At the r2SCAN meta-GGA level, Zr3Pd2CuAl3 (P-62m) shows a mean atomic volume of 17 Å^3/atom.
According to r2SCAN meta-GGA, hexagonal CaCo3Ge2 (P6/mmm) has a mean atomic volume of 15 Å^3/atom.
At the r2SCAN meta-GGA level, Y2MnO2Se2 (P-4m2) shows a mean atomic volume of 19 Å^3/atom.
According to r²SCAN+U, orthorhombic NpO6Y2 (Immm) has a mean atomic volume of 12 Å^3/atom.